Within r2SCAN+rVV10 on r2SCAN geometries, cleavage along a (100) plane doped with Si at Ge sites in Ge (Fd-3m) (1.55 Si per nm² or 1 per 4 primitive cells of the plane, neutral cell, cut between atomic planes 1.42 Å apart) (remark: not checked against measurements) is found to have a change in unrelaxed cleavage energy per Si atom with respect to the pristine crystal of 0.51 eV, an ideal cleavage strength (rigid separation, estimated at the opening where the r2SCAN stress peaks) of 25.3 GPa and a relative change in cohesive strength vs. the pure crystal (estimated at the r2SCAN peak-stress separation) of 3.9 %.

Rh_C in 4H-SiC (4H polytype, quasi-cubic (k) C site, charge -1, Rh relaxed off the site) was studied in r2SCAN + T-matrix (remark: not checked against measurements; the defect's scattering is probably a little low; a charged defect's resonance can depend on the cell's size), where its lowest-lying phonon scattering resonance frequency, phase-shift derived, sharp or broad equals 4.5 THz.

A surface Zn atom (bonded to O and 2 F, and to F of the adsorbate; 0.8 Å below the adsorbate-free surface's top heavy atom) beside reacted F2 (split into 2 × F (on Zn)) on fluorinated w-ZnO(10-10), 11.9 F nm⁻² (coverage 0.75 per nm²) was studied in r2SCAN ΔSCF on r2SCAN+rVV10 geometries (remark: its lab check passed, but had no case like this; the surface is metastable, as it has a lower form; other products may be lower), where its Zn 2p3/2 core-level shift with respect to the substrate line equals 0.44 eV, its initial-state term of ΔEB(Zn 2p3/2) relative to the substrate line equals -0.53 eV and its final-state relaxation term in BE(Zn 2p3/2) − BE(substrate Zn 2p3/2) equals 0.97 eV.

Within rev-vdW-DF2, adsorbed AlF on Al-terminated Ni2Al3(10-11) (remark: this method missed its lab check) is found to have an adsorption energy (negative values indicate binding) of -2.02 eV and an E_form (ref. Al(s), HF(g), H2(g)) of -1.97 eV.

N impurity in the (111) Σ7 twist grain boundary of FCC Cu (one solute atom per 1.16 nm²) was studied in DFT-PBEsol (remark: the same calculation in r2SCAN missed its lab check), where its E_seg at the most stable segregation site, relative to an interstitial site in bulk Cu (negative if bound) equals -0.67 eV.

Within transition-state theory on RPBE with r2SCAN+rVV10's prefactor, a single Re adatom on the Ir(100) surface (remark: the same calculation in r2SCAN+rVV10 missed its lab check on barriers) is found to have a single-path hopping rate in the most favorable direction at 25 °C of 1.8e-13 s⁻¹, a single-path hopping rate in the most favorable direction at 100 °C of 2e-08 s⁻¹, a single-path hopping rate in the most favorable direction at 250 °C of 0.012 s⁻¹ and a single-path hopping rate in the most favorable direction at 400 °C of 19 s⁻¹.

(Be, Zr)-codoped AlN in the rocksalt structure (25% and 25% of cation sites, respectively) (stress-free, one quasi-random Al24Be12Zr12N48 cell) was studied in DFT-PBEsol (remark: not checked against measurements), where its unit-cell dimension a equals 4.229 Å.

Within DFT-HSE06, the Al_Si–Cu_i pair in α-quartz SiO2 (P3221) (in its lowest form at each charge) (remark: not checked against measurements) is found to have a P_min (q = 0), lowest principal value of the elastic dipole tensor Pij (P > 0 for expansion) of 2.6 eV, an intermediate principal elastic dipole component, charge 0 (sign convention: positive = expansive) of 3.5 eV and an elastic dipole tensor, max. principal value (q = 0, > 0 for expansion) of 6.4 eV.

Within DFT-HSE06, Ga on P's site in zinc-blende GaP (F-43m) (charge +1, spin 3/2, about Td symmetry, nucleus: Ga with 4 P at 2.35 to 2.37 Å, 5.97 Å from the atom with the most spin, mean of 12 alike) (remark: the ground state is unsure; the isotropic part lacks core polarization) is found to have a ⁶⁹Ga isotropic hyperfine coupling of 11.4 MHz and a dipolar hyperfine coupling T(⁶⁹Ga) (A∥ = A_iso + 2T) of 1.99 MHz.

the reaction Mo(NH2)Cl5* → MoCl5* + NH2* on Mo/N-terminated β-Mo2N(001) was studied in harmonic transition-state theory on RPBE//rev-vdW-DF2 (remark: the path may rise further; only an estimate, as no saddle converged; further bonds break past the saddle), where its log10(k1/s⁻¹), forward step, T = 200 °C equals 6.1, its log10(k1/s⁻¹), forward step, T = 300 °C equals 7.3, its log10(k1/s⁻¹), forward step, T = 400 °C equals 8.1 and its log10 of the site-normalized backward rate constant in s⁻¹ at unit coverages, 300 °C equals -9.1.

Within harmonic transition-state theory on RPBE//rev-vdW-DF2, the reaction Mo(CH2CHCH2)Cp(CO)2* + O* → Mo(CH2CHCH2)Cp(CO)* + CO2* on Mo(321) precovered with 10.8 O per nm² (1.67 nm² cell) (remark: an adsorbed state may be short-lived; it may split as it lands; the barrier may be far too high, as the path may not begin at the reactant's lowest pose; the layer rearranges into a higher form than its reference, and a lower one may exist; only an estimate, as no saddle converged; may be too fast, as any rise to the separated fragments isn't counted) is found to have a log10 of the forward rate constant in s⁻¹ at 200 °C, per site at unit coverages of -21.9, a log10 of the forward rate constant in s⁻¹ at 300 °C, per site at unit coverages of -16.0 and a log10 of the forward rate constant in s⁻¹ at 400 °C, per site at unit coverages of -11.9.

Within HSE06 ΔSCF on r2SCAN+rVV10 geometries, a C atom (in C9H17N2Zr; bonded to H, 2 C and Zr; one of 5 alike) of the adsorbed product of the step O-H* + ZrCp(NMe2)3 → O-Zr(C5H5)(NMe2)2* + HNMe2 on hydroxylated (001) face of monoclinic-phase ZrO2 bearing 7.5 bridging OH groups per square nanometer (coverage 0.93 per nm²) (remark: not checked against measurements; the product may have lower forms) is found to have a shift in C 1s binding energy relative to the C with H, 2 C and Zr neighbours in gaseous ZrCp(NMe2)3 of -0.35 eV.

The Ga_Sn–N_O pair in rutile SnO2 (P42/mnm) (charge -1, spin 1/2, about C2v symmetry, nucleus: O with 3 Sn at 2.04 to 2.09 Å, 2.71 Å from the atom with the most spin) was studied in PBEsol on HSE06 geometries, where its ¹⁷O Fermi contact term equals 6.71 MHz, its electron–nuclear dipolar coupling constant T for ¹⁷O (A∥ = A_iso + 2T) equals -1.77 MHz, its ¹⁷O NQCC equals 6.01 MHz and its Voronoi spin population of the atom equals 0.004 electrons.

Phosphorus trapped by the tantalum vacancy in TaSi2 (P6222) (P next to 7 Si and 2 Ta, including the vacancy's formation, P taken from PH3 with release of H2, removed Ta referred to the pure element) was studied in r2SCAN+rVV10 on rescaled r2SCAN geometries (remark: not checked against measurements), where its E_sol (no ZPE) equals 4.49 eV and its ΔE_sol (with r2SCAN ZPE correction) equals 4.29 eV.

Within r2SCAN+rVV10, the etch step PF3(g) → F (on 1 Si) + PF2 (on 1 N and 1 Si) (PF3 breaking its P-F bond) on bare β-Si3N4(0001) (1.50 nm² cell) (remark: not checked against measurements; the adsorbed state is a chemically bound adduct; the path starts from an adduct; the surface is metastable, as it has a lower form) is found to have a pre-reaction adsorption energy (negative = favorable) of -1.74 eV.

Within HSE06 on r2SCAN geometries, an added Co atom in a-In2O3 (charge -1, Fermi level at mid-gap, mean over cells' lowest sites) (remark: not checked against measurements; a learned potential made the glass; charge or spin leaves the guest in some cells; an electronic state is unsure) is found to have a solution energy with a gas-phase Co atom as reference of -2.40 eV.

Be (P63/mmc) (in tension along [2-1-10], other stresses relaxed) was studied in DFT-PBEsol (remark: the same calculation in r2SCAN missed its lab check), where its ideal tensile strength (first maximum of the true stress) equals 21.3 GPa.

Within r2SCAN-D4/SMD//B3LYP-D4, the transformation of HF plus GeF3(NH2) into NH3 plus GeF4 under aqueous conditions (undissociated molecules at 1 mol/L in pure water, no explicit solvent) (remark: checked against only a few measurements; the continuum hydrates HF too weakly) is found to have a reaction free energy at 25 °C of -4.2 kJ/mol.

a wurtzite Al0.67Sc0.33N(0001) film sandwiched between two Mo(110) electrodes under short-circuit boundary conditions (8 cation planes thick, ordered alloy with zigzag chains of the rarer cation, bcc Mo strained to fit the film, single domain, with Si in place of all the outermost cations at its top interface, polarized away from the top interface, planes counted from the interface that the polarization points away from) was studied in r2SCAN+rVV10 (remark: not checked against measurements; an interface reacted), where its out-of-plane polar off-centering of cations relative to anions in cation plane 1 equals 0.29 Å, its out-of-plane polar off-centering of cations relative to anions in cation plane 2 equals 0.49 Å, its out-of-plane polar off-centering of cations relative to anions in cation plane 3 equals 0.52 Å, its out-of-plane polar off-centering of cations relative to anions in cation plane 4 equals 0.52 Å, its out-of-plane polar off-centering of cations relative to anions in cation plane 5 equals 0.52 Å and its out-of-plane polar off-centering of cations relative to anions in cation plane 6 equals 0.52 Å.

The band of the C-O stretch of CO bonded to W (the higher in wavenumber of 2 such; one mode per cell) at the reacting site after the step W(CO)5* → W(CO)4* + CO* (earlier: W(CO)6 dissociates at its bond to CO) on Ru(0001) (clean) (1.0 nm² cell) was studied in r2SCAN+rVV10 (remark: the product may have lower forms), where its mean length of the bonds involved in the stretch equals 1.144 Å and its Cartesian interatomic force constant along the bond equals 104.4 eV/Å².

Within DFT-HSE06, Re on Zr's site in HfZrO4 (P-1) (an ordered alloy) (remark: spin-orbit coupling matters here, and is left out; less sure for a partly filled d or f shell; the host's gap may be too narrow) is found to have a charge-state transition level (3+/2+) referenced to the VBM of 1.32 eV, a charge-state transition level (3+/2+) under the CBM of 4.13 eV, a charge-state transition level (2+/+) referenced to the VBM of 1.92 eV, a charge-state transition level (2+/+) under the CBM of 3.53 eV, a charge-state transition level (+/0) referenced to the VBM of 2.97 eV and a charge-state transition level (+/0) under the CBM of 2.47 eV.

cleavage of SiH2I2* into SiH2I* and I* on CoSi(100) with Co/Si termination and 1.9 preadsorbed Cp per nm² (1.56 nm² cell) was studied in r2SCAN+rVV10//rev-vdW-DF2 (remark: the same calculation in rev-vdW-DF2 missed its lab check on clean surfaces' barriers; the barrier may be too high, as the path starts above the reactants' lowest state; the slab's lower magnetic state isn't used; the clean surface's cell may differ in width), where its transition-state destabilization relative to the clean surface, both energies referenced to the gas (positive = less stable) equals 0.57 eV.

the P-4m2 phase of Si3Ge with vanadium substituted for 2.08% of its silicon atoms (7.5×10²⁰ dopants per cm³) (ordered alloy, periodic array of neutral dopants, site beside 2 Si and 2 Ge, at the undoped r2SCAN lattice, site symmetry mm2) was studied in DFT-r2SCAN (remark: not checked against measurements; another form is close in energy, and other methods may prefer it), where its ⟨Δa/a⟩ expected on full cell relaxation equals 0.128 %, its c-axis strain εc for an unconstrained cell equals 0.331 %, its in-plane lattice strain (⊥ c) on relaxing the cell equals 0.027 %, its fractional lattice constant change divided by dopant number density equals 1.70 Å³ and its calculated strain-only band gap change ΔEg on doping equals -0.007 eV.

Within DFT-r2SCAN, cleavage along a (10-10) plane doped with S at N sites in TaN (P-6m2) (WC-type structure, 2.95 S per nm² or 1 per 4 primitive cells of the plane, neutral cell, cut between atomic planes 1.70 Å apart, with N outermost on one side and Ta on the other, with S in the crystal before cleaving) (remark: r2SCAN probably overstates the clean faces' magnetism) is found to have a q_Bader(S) of -1.30 e, a d_min(S-Ta) of 2.328 Å and an out-of-plane expansion at the sheet of 0.14 Å.